Relaxed structures from a DFT study of a regular O atom near the interface of nitrided SiO2 on the polar faces of 4H-SiC

They can include metastable forms and reference structures, such as a clean host or a free molecule. Learned potentials proposed many of the starting structures, and made any amorphous part.

A reaction's end (C83H4N13O62Si122, charge +1), relaxed in HSE06:
284
Lattice="11.0972 0 0 -0.4268 11.089 0 -0.4669 -0.38 26.8402" pbc="T T T"
H 5.751 7.09 0.504
C 7.98 0.688 0.558
C 6.541 6.276 0.569
C 2.021 2.059 0.726
C 3.238 7.302 0.715
C 0.176 7.941 0.69
C 10.135 2.929 0.808
N 4.988 1.402 0.949
C 1.221 5.056 0.882
N 8.351 8.78 0.898
N 5.354 9.634 0.908
N 10.528 10.969 0.918
N 7.109 3.559 0.996
N 4.182 4.287 0.986
N 9.282 5.798 1.024
N 2.422 10.263 0.97
Si 9.721 1.133 1.328
Si 10.028 9.293 1.314
Si 7.104 10.021 1.286
Si 1.549 0.339 1.386
Si 6.683 1.879 1.377
Si 3.735 2.599 1.386
Si 0.762 3.328 1.442
Si 5.846 4.7 1.436
Si 8.102 7.055 1.391
Si 4.755 8.113 1.448
Si 1.928 8.579 1.37
Si 4.084 10.834 1.402
Si 8.791 4.111 1.45
Si 2.936 5.509 1.457
Si -0.147 6.239 1.489
C 9.669 1.137 3.226
C 4.973 7.792 3.232
C 10.106 9.242 3.219
C 7.112 10.036 3.197
C 1.558 0.388 3.269
C 6.696 1.854 3.26
C 3.696 2.603 3.274
C 0.735 3.338 3.305
C 8.823 4.086 3.31
C 5.847 4.838 3.291
C 2.869 5.573 3.311
C -0.128 6.291 3.333
C 7.958 7.054 3.26
C 1.969 8.509 3.254
C 4.115 10.754 3.277
Si 6.259 0.149 3.905
Si 3.26 0.889 3.921
Si 0.282 1.613 3.905
Si 8.395 2.354 3.908
Si 5.413 3.092 3.911
Si 2.437 3.835 3.934
Si 10.537 4.563 3.939
Si 7.549 5.327 3.926
Si 4.566 6.055 3.918
Si 1.574 6.793 3.933
Si 9.676 7.54 3.913
Si 6.703 8.31 3.873
Si 3.664 9.045 3.916
Si 0.695 9.752 3.898
Si 8.826 10.495 3.863
C 6.262 0.141 5.793
C 3.275 0.883 5.802
C 0.287 1.614 5.788
C 8.4 2.355 5.791
C 5.421 3.101 5.792
C 2.436 3.842 5.807
C 10.538 4.573 5.809
C 7.546 5.329 5.8
C 4.572 6.07 5.793
C 1.577 6.798 5.81
C 9.673 7.541 5.792
C 6.685 8.286 5.768
C 3.696 9.013 5.795
C 0.711 9.743 5.784
C 8.822 10.485 5.76
Si 1.566 0.378 6.414
Si 9.677 1.115 6.405
Si 6.696 1.866 6.427
Si 3.716 2.61 6.424
Si 0.724 3.341 6.421
Si 8.822 4.088 6.414
Si 5.844 4.829 6.429
Si 2.865 5.569 6.426
Si -0.142 6.308 6.419
Si 7.968 7.052 6.425
Si 4.986 7.788 6.428
Si 1.989 8.519 6.441
Si 10.102 9.262 6.421
Si 7.118 10.004 6.417
Si 4.128 10.742 6.432
C 1.574 0.37 8.284
C 9.68 1.108 8.275
C 6.696 1.868 8.308
C 3.725 2.611 8.293
C 0.728 3.342 8.293
C 8.817 4.095 8.279
C 5.84 4.827 8.309
C 2.871 5.569 8.296
C -0.143 6.315 8.288
C 7.972 7.05 8.31
C 4.984 7.783 8.309
C 1.996 8.518 8.327
C 10.109 9.265 8.307
C 7.117 9.998 8.302
C 4.129 10.733 8.317
Si -0.126 -0.1 8.941
Si 7.977 0.634 8.938
Si 4.989 1.373 8.946
Si 2.027 2.084 8.892
Si 10.083 2.843 8.869
Si 7.123 3.598 8.94
Si 1.155 5.103 8.893
Si 9.259 5.809 8.937
Si 6.265 6.551 8.949
Si 8.403 8.777 8.944
Si 4.137 4.333 8.955
Si 3.28 7.285 8.963
Si 0.281 8.027 8.958
Si 5.412 9.5 8.952
Si 2.42 10.242 8.963
C 2.04 2.072 10.746
C 10.078 2.84 10.712
C 1.16 5.114 10.748
C -0.115 -0.092 10.839
C 7.981 0.638 10.828
C 4.986 1.372 10.833
C 7.132 3.603 10.828
C 9.266 5.806 10.832
C 6.27 6.55 10.838
C 8.408 8.784 10.831
C 5.407 9.488 10.844
C 4.142 4.334 10.856
C 3.274 7.275 10.861
C 0.272 8.022 10.859
C 2.416 10.235 10.865
Si 0.726 3.34 11.143
Si 9.703 1.149 11.437
Si 6.694 1.878 11.441
Si 8.86 4.068 11.439
Si 7.985 7.053 11.438
Si 1.583 0.401 11.506
Si 3.699 2.606 11.464
Si 5.861 4.827 11.482
Si 2.84 5.545 11.493
Si -0.126 6.281 11.492
Si 4.981 7.755 11.495
Si 1.979 8.5 11.487
Si 10.112 9.286 11.478
Si 7.113 10.005 11.455
Si 4.134 10.732 11.462
C 0.73 3.333 12.864
C 9.723 1.175 13.331
C 6.68 1.89 13.306
C 7.997 7.064 13.299
C 7.106 10.014 13.336
C 4.134 10.717 13.346
C 3.684 2.618 13.367
C 8.901 4.053 13.351
C 5.905 4.836 13.393
C 2.822 5.506 13.425
C -0.131 6.256 13.439
C 4.966 7.724 13.411
C 1.965 8.489 13.366
C 10.109 9.318 13.382
C 1.587 0.422 13.486
Si 6.252 0.166 13.942
Si 0.354 1.845 13.888
Si 8.403 2.361 13.923
Si 2.206 3.74 13.881
Si -0.376 4.386 13.894
Si 7.666 5.337 13.922
Si 3.682 8.987 13.922
Si 8.799 10.559 13.942
Si 3.331 0.894 14
Si 5.418 3.132 13.989
Si 9.677 7.588 13.956
Si 6.697 8.269 13.967
Si 4.55 5.963 14.056
Si 1.566 6.738 14.079
Si 0.717 9.747 14.065
C 0.73 3.302 15.177
H 6.71 8.266 15.446
O 7.975 5.458 15.531
O 3.489 8.948 15.542
O 3.638 0.974 15.62
O 8.386 2.193 15.559
O 8.548 10.742 15.573
N 6.3 0.416 15.682
N 5.372 3.106 15.747
O 4.55 5.673 15.694
N 9.516 7.782 15.668
N 0.742 9.432 15.806
N 1.641 6.804 15.853
Si 7.921 0.758 16.186
Si 5.054 1.468 16.283
H 0.714 3.274 16.264
Si 2.137 8.446 16.28
Si 9.008 6.322 16.427
Si 5.018 4.495 16.733
O 10.379 5.449 16.696
Si -0.605 8.779 16.694
Si 0.629 6.263 17.172
O 6.136 5.173 17.702
O 8.241 6.768 17.747
O 0.045 7.687 17.717
O 7.922 0.864 17.766
O 3.937 3.929 17.843
O 2.597 8.445 17.806
O 9.807 9.706 17.827
O 4.899 1.509 17.897
Si 6.898 6.337 18.518
O 1.197 5.665 18.594
O 5.984 7.659 18.707
Si 4.009 2.581 18.752
O 0.293 0.665 18.862
O 2.527 1.995 18.992
Si 10.034 10.471 19.225
Si 7.641 0.366 19.264
Si 2.485 8.863 19.343
O 6.046 10.327 19.312
O 2.087 10.427 19.382
Si 1.738 0.743 19.591
Si 5.551 8.831 19.735
O 9.014 -0.274 19.778
O 7.475 5.786 19.918
Si 0.723 6.378 20.012
O 3.962 8.772 19.975
O 7.44 1.705 20.141
O 10.189 6.176 20.096
O 1.45 7.844 20.076
O 4.659 2.772 20.211
O -0.362 9.811 20.573
Si 8.849 5.49 20.718
O 8.951 3.865 20.852
O 1.446 0.849 21.197
O 6.223 8.458 21.151
Si 7.947 2.684 21.334
O 1.24 5.694 21.399
Si 5.161 2.569 21.723
Si 0.231 10.662 21.842
O 6.572 3.346 21.904
O 5.476 1.032 22.153
O 8.643 6.12 22.185
O 7.624 10.42 22.168
O 8.682 1.827 22.501
Si 6.638 9.2 22.501
O 4.009 3.053 22.737
O 10.551 0.03 22.796
O 1.276 9.887 22.82
Si 8.997 0.321 23.006
Si 1.363 5.776 22.998
O 5.361 9.786 23.297
Si 7.781 6.597 23.433
O 7.392 8.147 23.422
Si 5.311 0.215 23.536
O 1.872 4.342 23.51
O 2.469 6.859 23.486
O 6.423 5.711 23.562
O -0.004 6.136 23.777
O 3.749 0.206 23.864
Si 3.206 3.608 24.004
Si 2.076 10.334 24.159
O 8.635 0.014 24.576
O 4.242 4.619 24.742
O 6.149 0.862 24.788
Si 5.378 5.751 24.77
O 8.671 6.494 24.762
Si 3.077 7.497 24.824
O 4.674 7.216 24.872
O 2.666 9.037 24.912
O 2.651 2.518 25.065
Si 10.159 6.037 25.09
O 1.558 0.101 25.153
O -0.044 2.127 25.225
O 8.282 2.363 25.369
Si 7.611 0.862 25.509
O 10.022 4.456 25.473
Si 1.438 1.628 25.681
Si 9.752 2.899 25.825
O 6.329 5.583 26.09
O -0.311 7.143 26.147
O 2.523 6.751 26.173
H 0.793 4.679 26.634

A reaction's end (C83H4N13O62Si122, charge +1), relaxed in HSE06:
284
Lattice="11.0972 0 0 -0.4268 11.089 0 -0.4669 -0.38 26.8402" pbc="T T T"
C 7.99 0.696 0.562
C 2.03 2.061 0.73
C 3.286 7.287 0.706
C 0.189 7.944 0.691
C 10.129 2.934 0.825
C 6.366 6.523 0.775
N 5.006 1.376 0.943
C 1.212 5.058 0.88
N 8.372 8.78 0.915
N 5.407 9.565 0.881
N 10.543 10.968 0.92
N 7.098 3.607 0.979
N 4.196 4.286 0.986
N 9.23 5.829 1.017
N 2.448 10.247 0.96
Si 9.729 1.129 1.338
Si 5.017 7.871 1.296
Si 1.987 8.552 1.349
Si 10.049 9.292 1.328
Si 7.103 10.012 1.285
Si 1.577 0.324 1.383
Si 6.681 1.893 1.37
Si 3.759 2.585 1.386
Si 0.766 3.33 1.45
Si 4.135 10.76 1.385
Si 8.777 4.126 1.464
Si 5.842 4.756 1.452
Si 2.942 5.514 1.45
Si -0.159 6.249 1.486
Si 8.07 7.095 1.477
C 9.683 1.132 3.232
C 4.996 7.769 3.2
C 1.987 8.495 3.238
C 10.123 9.238 3.228
C 7.128 10.03 3.201
C 1.578 0.379 3.264
C 6.711 1.858 3.253
C 3.713 2.592 3.272
C 0.746 3.333 3.308
C 8.83 4.088 3.317
C 5.859 4.836 3.305
C 2.881 5.563 3.308
C -0.125 6.287 3.329
C 7.975 7.057 3.314
C 4.142 10.732 3.263
Si 6.274 0.142 3.896
Si 3.286 0.869 3.908
Si 0.3 1.604 3.904
Si 8.407 2.35 3.909
Si 5.426 3.089 3.911
Si 2.453 3.828 3.931
Si 10.549 4.559 3.942
Si 7.556 5.324 3.947
Si 4.581 6.063 3.92
Si 1.589 6.786 3.924
Si 9.695 7.541 3.932
Si 6.693 8.304 3.885
Si 3.706 9.006 3.875
Si 0.722 9.74 3.892
Si 8.837 10.488 3.868
C 6.275 0.139 5.789
C 3.29 0.873 5.794
C 0.3 1.606 5.787
C 8.411 2.35 5.793
C 5.433 3.096 5.793
C 2.447 3.834 5.806
C 10.548 4.568 5.812
C 7.555 5.324 5.815
C 4.58 6.063 5.798
C 1.586 6.79 5.805
C 9.687 7.537 5.806
C 6.692 8.283 5.781
C 3.71 9.001 5.776
C 0.726 9.735 5.781
C 8.835 10.479 5.764
Si 1.581 0.369 6.408
Si 9.689 1.109 6.405
Si 6.706 1.86 6.426
Si 3.727 2.6 6.42
Si 0.736 3.334 6.419
Si 8.833 4.083 6.418
Si 5.85 4.823 6.433
Si 2.875 5.562 6.424
Si -0.128 6.303 6.423
Si 7.976 7.05 6.431
Si 4.992 7.784 6.428
Si 2.006 8.512 6.431
Si 10.117 9.259 6.424
Si 7.127 10 6.418
Si 4.14 10.728 6.421
C 1.584 0.364 8.282
C 9.689 1.104 8.277
C 6.705 1.863 8.309
C 3.733 2.603 8.292
C 0.736 3.337 8.294
C 8.826 4.089 8.284
C 5.846 4.822 8.314
C 2.878 5.563 8.297
C -0.134 6.309 8.292
C 7.98 7.046 8.316
C 4.991 7.778 8.313
C 2.005 8.511 8.323
C 10.119 9.261 8.31
C 7.125 9.995 8.305
C 4.138 10.726 8.312
Si -0.117 -0.105 8.941
Si 7.985 0.63 8.939
Si 4.996 1.366 8.943
Si 2.035 2.078 8.891
Si 10.092 2.837 8.87
Si 7.13 3.593 8.941
Si 1.164 5.096 8.894
Si 9.267 5.805 8.939
Si 6.271 6.547 8.95
Si 8.411 8.773 8.945
Si 4.143 4.327 8.954
Si 3.287 7.279 8.962
Si 0.291 8.022 8.957
Si 5.419 9.495 8.951
Si 2.429 10.235 8.959
C 2.045 2.067 10.747
C 10.084 2.836 10.714
C -0.11 -0.096 10.841
C 7.987 0.634 10.831
C 4.991 1.366 10.833
C 7.137 3.598 10.83
C 1.165 5.109 10.751
C 9.271 5.802 10.835
C 6.274 6.546 10.841
C 8.414 8.781 10.834
C 5.412 9.484 10.847
C 4.146 4.329 10.857
C 3.279 7.271 10.864
C 0.278 8.018 10.861
C 2.422 10.229 10.866
Si 0.732 3.335 11.143
Si 9.708 1.145 11.438
Si 6.699 1.874 11.441
Si 8.865 4.064 11.439
Si 7.99 7.049 11.438
Si 1.589 0.396 11.505
Si 3.703 2.601 11.463
Si 5.864 4.822 11.481
Si 2.844 5.541 11.493
Si -0.121 6.277 11.492
Si 4.985 7.752 11.496
Si 1.983 8.496 11.489
Si 10.117 9.282 11.478
Si 7.118 10.001 11.455
Si 4.138 10.727 11.463
C 0.734 3.329 12.866
C 9.726 1.172 13.334
C 6.682 1.886 13.308
C 7.998 7.06 13.3
C 7.108 10.011 13.339
C 3.686 2.614 13.369
C 8.903 4.05 13.354
C 5.905 4.832 13.393
C 2.824 5.502 13.427
C -0.129 6.252 13.442
C 4.967 7.722 13.414
C 1.966 8.485 13.372
C 10.11 9.314 13.386
C 4.135 10.713 13.35
C 1.59 0.418 13.49
Si 6.253 0.163 13.942
Si 0.357 1.841 13.89
Si 8.406 2.359 13.923
Si 2.209 3.736 13.882
Si -0.373 4.382 13.894
Si 7.666 5.332 13.921
Si 3.682 8.984 13.928
Si 8.801 10.556 13.944
Si 3.333 0.89 14.003
Si 5.42 3.128 13.987
Si 9.677 7.583 13.955
Si 6.698 8.265 13.967
Si 4.551 5.962 14.054
Si 1.566 6.733 14.081
Si 0.716 9.744 14.067
C 0.734 3.3 15.178
H 6.713 8.261 15.447
O 7.964 5.454 15.534
O 3.484 8.943 15.55
O 3.639 0.972 15.626
O 8.387 2.192 15.562
O 8.546 10.741 15.578
N 6.298 0.415 15.684
N 5.371 3.106 15.749
O 4.549 5.675 15.694
N 9.51 7.775 15.669
N 0.734 9.429 15.813
N 1.635 6.8 15.861
Si 7.918 0.758 16.184
Si 5.054 1.468 16.285
H 0.717 3.271 16.266
Si 2.13 8.444 16.285
Si 8.998 6.317 16.426
Si 5.012 4.495 16.728
O 10.369 5.444 16.698
Si -0.616 8.774 16.695
Si 0.617 6.26 17.171
O 6.124 5.175 17.707
O 0.035 7.684 17.723
O 7.905 0.87 17.766
O 3.928 3.934 17.841
O 8.236 6.756 17.753
O 2.581 8.451 17.816
O 9.777 9.689 17.83
O 4.904 1.518 17.904
Si 6.884 6.341 18.514
O 1.166 5.659 18.603
Si 4 2.587 18.747
O 5.98 7.671 18.705
O 0.297 0.648 18.823
O 2.521 1.99 18.97
Si 10.02 10.475 19.211
Si 7.626 0.378 19.264
O 6.041 10.33 19.333
Si 2.474 8.858 19.355
O 2.087 10.424 19.413
Si 1.73 0.742 19.572
Si 5.542 8.831 19.741
O 9.012 -0.235 19.777
O 7.441 5.8 19.93
Si 0.686 6.382 20.01
O 3.954 8.761 19.984
O 7.405 1.716 20.143
O 10.146 6.205 20.101
O 1.44 7.834 20.09
O 4.622 2.789 20.222
O -0.379 9.825 20.566
Si 8.817 5.497 20.713
O 8.927 3.875 20.85
O 1.41 0.884 21.171
O 6.215 8.452 21.162
Si 7.916 2.696 21.331
O 1.159 5.673 21.404
Si 5.127 2.609 21.735
Si 0.208 10.694 21.823
O 6.547 3.376 21.901
O 5.429 1.077 22.185
O 8.597 6.108 22.199
O 7.626 10.422 22.159
O 8.645 1.841 22.503
Si 6.628 9.219 22.499
O 10.534 0.062 22.784
O 3.993 3.145 22.753
O 1.261 9.93 22.799
Si 8.98 0.339 23.004
Si 1.246 5.784 23.001
O 5.355 9.815 23.287
Si 7.737 6.607 23.424
O 7.381 8.159 23.436
O 2.289 6.925 23.475
Si 5.292 0.237 23.557
O 1.826 4.39 23.552
O 6.368 5.736 23.607
O -0.149 6.109 23.758
O 3.734 0.206 23.896
Si 3.164 3.65 24.023
Si 2.025 10.373 24.158
O 8.618 0.017 24.569
Si 5.221 5.879 24.696
O 4.54 7.322 24.691
O 6.141 0.872 24.803
O 4.201 4.67 24.792
O 8.531 6.407 24.829
Si 2.928 7.538 24.808
O 2.532 9.067 24.945
O 1.506 0.146 25.131
O 2.641 2.542 25.068
Si 10.088 6.024 25.122
O -0.05 2.169 25.231
O 8.271 2.361 25.373
Si 7.604 0.858 25.526
O 9.965 4.457 25.507
Si 1.424 1.658 25.697
Si 9.734 2.891 25.853
H 7.156 5.964 25.913
O 6.187 5.928 26.137
O 2.522 6.711 26.145
O -0.371 7.148 26.13
H 0.788 4.68 26.632
